Formula  Space group  System  Method  Result
LiTeF$_{6}$  Fm$\bar{3}$m  lattice parameters set to AgTeF$_{6}$ values  LDA  density of states within about 0.2 eV of the Fermi level 0.503 states/eV per atom
NaLaS2  R-3m  -  r2SCAN  density 3.671 g/cm³; mean distance to the nearest neighbour 2.923 Å; lattice constant a 4.225 Å; lattice constant c 19.85 Å; mean distance from the S site to its 6 nearest neighbours 2.948 Å
Mo$_{2}$NbHf  Pm  -  r2SCAN  volume 17.4 Å³/atom
Al$_{3}$InP$_{2}$Sb$_{2}$  Cm  -  PBEsol  theoretical band gap 0.66 eV